Simulation summary

When B on Si's site with added H near the interface of SiO2 on Si0.75Ge0.25(001) strained to Si (located in Si<sub>0.75</sub>Ge<sub>0.25</sub>, interface 1 at a distance of 3.5 Å) is calculated with r2SCAN meta-GGA (remark: one site in one model; not checked against measurements), the binding energy (positive if bound) relative to interstitial H 8.3 Å into the Si0.75Ge0.25 (Fermi level at the VBM of Si0.75Ge0.25) is 0.94 eV, the binding energy (positive if bound) relative to interstitial H 8.3 Å into the Si0.75Ge0.25 (Fermi level at mid-gap of Si0.75Ge0.25) is 0.86 eV and the binding energy (positive if bound) relative to interstitial H 8.3 Å into the Si0.75Ge0.25 (Fermi level at the CBM of Si0.75Ge0.25) is 0.30 eV.
When a Si vacancy with added H near the interface of pseudomorphic Si0.75Ge0.25 on Si(001) (located in Si<sub>0.75</sub>Ge<sub>0.25</sub>, interface 1 at a distance of 3.4 Å) is calculated with r2SCAN meta-GGA (remark: one site in one model; not checked against measurements), the binding energy (positive if bound) relative to interstitial H 8.3 Å into the Si0.75Ge0.25 (Fermi level at mid-gap of Si0.75Ge0.25) is 1.98 eV and the binding energy (positive if bound) relative to interstitial H 8.3 Å into the Si0.75Ge0.25 (Fermi level at the CBM of Si0.75Ge0.25) is 1.41 eV.